Simulation summary

GaTaO3 (space group C2/m, No. 12) by a calculation of effective masses (r2SCAN on HSE06's structure, without spin-orbit coupling) -> splitting between the top two valence bands at the VBM 1.01 eV
Cu2MgSiS4 (space group Pmn21) by a calculation of effective masses (r2SCAN on HSE06+D3's structure, without spin-orbit coupling) -> splitting between the top two valence bands at the VBM 0.14 eV
Bi2GeS4 (space group R-3m, No. 166) by r2SCAN -> splitting between the top two valence bands at the VBM 1.10 eV
Zn2Al2O5 (space group R3m) by r2SCAN -> splitting between the top two valence bands at the VBM 0.00 eV, minimum splitting between the top two valence bands near the VBM 0.00 eV, absolute VBM offset between spin channels 0.00 eV
Zn3TeS2 (space group Cc, No. 9) by a calculation of effective masses (r2SCAN on HSE06's structure, without spin-orbit coupling) -> splitting between the top two valence bands at the VBM 0.16 eV
CaAl2SiN4 (space group I-42m, No. 121) by a calculation of effective masses (r2SCAN on HSE06's structure, without spin-orbit coupling) -> splitting between the top two valence bands at the VBM 0.52 eV